We ran r2SCAN+rVV10 on GaSeBr in P3m1 and found that its density is 4.64 g/cm³, its energy above competing phases is 13 meV/atom and its cohesive energy is 3.22 eV/atom. Measurements on GaSeBr (phase not stated) find a density of 3.96 g/cm³.